With DD-PBE0 on HSE06 geometries, we obtain for Mo at an interstitial site (Mo_{i}) in m-hafnium dioxide (charge +2, spin 1, about Ci symmetry, nucleus: Hf with 7 O at 2.03 to 2.25 Å, 3.3 Å from the atom with the most spin, mean of 2 alike) (remark: the ground state is unsure) a net spin on the atom (in its Voronoi cell) of 0.000 electrons. With HSE06 hybrid DFT, we obtain for a pair made of C at an interstitial site and a substitutional Al impurity (C_{i}–Al_{Si}) in diamond cubic silicon [Fd-3m] (charge 0, spin 1/2, about C2v symmetry, nucleus: Si with 4 Si at 2.33 to 2.36 Å, 3.24 Å from the atom with the most spin, mean of 4 alike) a net spin on the atom (in its Voronoi cell) of 0.034 electrons, a net s spin on the atom (in its PAW sphere) of 0.004 electrons, a net p spin on the atom (in its PAW sphere) of 0.012 electrons and a net d spin on the atom (in its PAW sphere) of 0.001 electrons.